Formula	Symmetry	Case	Theory	Remark	Total energy per atom referenced to zero strain [meV atom⁻¹]	Uniaxial stress (tension positive) [GPa]
orthorhombic Sr2MgSb2	Cmc21, #36	-1.6% uniaxial strain along [001]	AM05	-	0.638	-0.348
ilmenite-type MgGeO3	R-3	-3% uniaxial strain along [0001], other dimensions held	mBEEF	doubtful: the differences between the cells may be largely numerical noise or rounding	9.221	-10.08